Formula, Case, Method, Remark, Core-level Hf 4f7/2 binding-energy shift (relative to the substrate's own line) [eV]
hydroxylated (-111) facet of m-HfO2 bearing 2.3 terminal and 2.3 bridging OH groups plus 2.3 adsorbed H2O per nm², "surface Hf atom (bonded to 6 O; 2.3 Å below the adsorbate-free surface's top heavy atom) beside intact adsorbed hexafluoroacetylacetone (enol), adsorbed at a surface density of 0.76 × 10¹⁴ per cm²", HSE06 ΔSCF on r2SCAN+rVV10 geometries, "its lab check passed, but had no case like this; at best metastable, as a reacted form is lower; a bond of the surface opens; less sure for a transition metal in a compound", 0.09